| compound | symmetry | case | theory | remark | result |
|---|---|---|---|---|---|
| amorphous Pd₈₀Si₂₀ with one added Hf atom | - | geometry-optimized from the largest cavities, site average | PBEsol on r²SCAN geometries | not checked against measurements; a learned potential made the glass; other atoms move most in some hops | solution energy at the saddle point of the lowest-barrier hop, relative to bulk Hf -0.48 eV |
| HfN | Fm-3m | Sn migration by the interstitial mechanism | PBEsol on r²SCAN geometries | not checked against measurements | barrier to long-range 3D migration 3.26 eV; formation energy of the highest transition state for Sn migration, referenced to bulk Sn 16.45 eV; energy of the true interstitial relative to the lowest-energy configuration, in which it occupies a host site 2.95 eV; activation energy for migration as a true interstitial, with no stop on a host atom's site 0.42 eV |
| exchange reaction TaH₃Cl₂(g) + AlH₃(g) → TaH₄Cl(g) + AlH₂Cl(g) | - | - | collision-limit rate theory on PW6B95-D3(BJ)//ωB97X-D3(BJ) | not checked against measurements; no saddle was found, and the real rate may be far lower; the pair may be trapped as a complex | upper limit to log₁₀ k at 100 °C (high-pressure limit, k in cm³ molecule⁻¹ s⁻¹) -14.9; upper limit to log₁₀ k at 200 °C (high-pressure limit, k in cm³ molecule⁻¹ s⁻¹) -13.5; upper limit to log₁₀ k at 300 °C (high-pressure limit, k in cm³ molecule⁻¹ s⁻¹) -12.5; upper limit to log₁₀ k at 400 °C (high-pressure limit, k in cm³ molecule⁻¹ s⁻¹) -11.9 |
| OH-terminated α-cristobalite SiO₂(101) with 4.9 OH nm⁻² as single silanols | - | reaction O-Zr(NEtMe)3* + H → O-Zr(NEtMe)2(NMeCHMe)* + H2 (hydrogen abstraction by a radical; following O-H* + Zr(NEtMe)4 → O-Zr(NEtMe)3* + HNEtMe; the grafted Zr is bonded to one O and one OH of the surface), cell area 1.63 nm² | r²SCAN+rVV10 | the saddle may be that of another motion | ZPE(TS) − ZPE(adsorbed reactants) -0.05 eV; ZPE(TS) − ZPE(separated reactants) 0.03 eV |
| monoclinic zirconia | P2₁/c, No. 14 | nearest-neighbor Hᵢ–Mg_Zr pair, charge 0, spin 1/2, about C1 symmetry, nucleus: O with 2 Zr at 2.08 to 2.12 Å and 1 O at 2.35 Å, with the most spin | r²SCAN on HSE06 geometries | this charge is never the stable one; in a test radical the isotropic part was over 25% off the all-electron value | ¹⁷O isotropic hyperfine coupling constant -81.2 MHz; anisotropic ¹⁷O hyperfine coupling constant b (A∥ = a + 2b) -101 MHz |
| adsorbed MoO₂I₂ on Mo(321) with preadsorbed Si at 5.4 atoms/nm² | - | supercell area of 1.11 nm² | optB88-vdW//rev-vdW-DF2 | the same calculation in rev-vdW-DF2 missed its lab check on clean surfaces; it may split as it lands; the clean surface was searched harder than the layer | change in E_ads with respect to the pristine surface (positive = less strongly bound) 2.47 eV |
| wurtzite AlN | P63mc | Ga on Al's site next to Li on Al's site, charge -1, spin 1/2, about Cs symmetry, nucleus: N with 4 Al at 1.89 to 1.91 Å, 2.88 Å from the atom with the most spin, mean of 2 alike | r²SCAN on HSE06 geometries | - | ¹⁴N quadrupole coupling constant e²qQ/h 0.18 MHz; Voronoi spin population of the atom 0.045 electrons |
| reaction NiCp2* → Ni(cyclo[CCHCHCHCH])(Cp)* + H* on Ni/Si-terminated NiSi(111) precovered with 2.6 N(CH3)2 per nm² | - | supercell area of 1.54 nm² | harmonic transition-state theory on optB88-vdW//rev-vdW-DF2 | the same calculation in rev-vdW-DF2 missed its lab check on clean surfaces' barriers; may be too fast, as any rise to the separated fragments isn't counted | log10 of the rate constant of the forward reaction in s⁻¹ at 200 °C 8.0; log10 of the rate constant of the forward reaction in s⁻¹ at 300 °C 9.0; log10 of the rate constant of the forward reaction in s⁻¹ at 400 °C 9.8 |
| amorphous In-Zn oxide (In:Zn = 1:5) | - | Zn atom (bonded to 4 O at 1.94 to 2.02 Å) (the lower in coupling of 2 such), defect-free, quenched sample 4 | r2SCAN | such values missed their lab check; a learned potential made the glass | QCC C_Q for Zn-67 -13.0 MHz; η (EFG) 0.67 |
| gas-phase formation of RuClF₄ and HF from RuF₅ and HCl by protonolysis | - | - | ωB97M-V//ωB97X-D3(BJ) | this method missed its lab check on transition metals' reaction enthalpies | ΔH of reaction at 298 K -58.0 kJ/mol; reaction Gibbs free energy (T = 100 °C, p = 1 bar) -56.3 kJ/mol; reaction Gibbs free energy (T = 200 °C, p = 1 bar) -55.9 kJ/mol; reaction Gibbs free energy (T = 300 °C, p = 1 bar) -55.6 kJ/mol; reaction Gibbs free energy (T = 400 °C, p = 1 bar) -55.3 kJ/mol |
| amorphous In-Zn-O with In:Zn = 1:3 | - | Zn atom (bonded to 4 O; 2.73 Å from the defect) at an O vacancy holding two H (charge 0; as two H on metals; the missing O was bonded to 4 Zn; nearest metals Zn at 1.7 Å, Zn at 2.0 Å, Zn at 2.5 Å, Zn at 3.1 Å and Zn at 3.4 Å) | r2SCAN | such values missed their lab check; a learned potential made the glass; includes a lasting rearrangement of the glass | QCC C_Q for Zn-67 -18.9 MHz; η (EFG) 0.72 |
| gas-phase abstraction from Si(CH₃)₄ by CH₃ to form Si(CH₂)(CH₃)₃ and CH₄ | - | - | PW6B95-D3(BJ)//ωB97X-D3(BJ) | the same calculation in ωB97M-V missed its lab check on activation energies | activation enthalpy at 298 K relative to the separated reactants on the doublet surface 41.0 kJ/mol |